First-principles data

When Hf1 N4 Zr2 (space group Imma, No. 74) is calculated with revPBE, the energy of mixing ΔE_mix (reference states: Hf₃N₄ and Zr₃N₄, both in space group Fd3̄m) is -5.358 meV/atom.
When Hf2 N4 Zr1 (space group Fd3̄m, No. 227) is calculated with PBE (remark: doubtful: it includes the strain energy of another functional's geometry), the energy of mixing ΔE_mix (reference states: Hf₃N₄ and Zr₃N₄, both in space group Fd3̄m) is -13.29 meV/atom.